## Ba4 Cl1 F1 N2 (space group No. 166)
PBEsol0 results
bulk modulus: 51 GPa

## Ba2Rh (space group P-3m1)
DFT-LDA results
volume: 37.5 Å³/atom

## ordered GaP0.125As0.875 (space group No. 160)
DFT (PBEsol) results
volume: 22.3 Å³/atom

## Li2SrBr4 (space group C2/m)
DFT (r2SCAN) results
hole mass (harmonic mean over directions): 1.353 m_e